First-principles data

zinc-blende SiC by DFT-PBEsol → formation energy per atom -0.3 eV atom⁻¹ [experiment: formation enthalpy = -65.3 kJ/mol, or -0.338 eV/atom (β, cubic, 298 K)]
Ge$_2$SeTe in No. 166 by HSE06@PBE → calculated smallest direct gap 0.625 eV
HfTiZr$_2$O$_8$ in No. 121, +1.5% biaxial strain in the (110) plane by PET-OMat-S (machine-learned potential) → mean atomic volume 11 Å³ per atom
Ta$_3$CN$_2$ in No. 12, -0.5% uniaxial strain along [100] by PET-OMAD-S (machine-learned potential) → strain energy per atom 0.346 meV atom⁻¹, tension-positive uniaxial stress -2.100 GPa